Calculated properties

TASK gives a Si vacancy with added 3 H near the interface of nitrided SiO2 on 4H-SiC(11-20) (distance 2.2 Å from interface 1 into 4H-SiC) (remark: one site in one model; the same calculation in HSE06 missed its lab check) a transition level above valence band of 4H-SiC (0/-1) of 1.24 eV.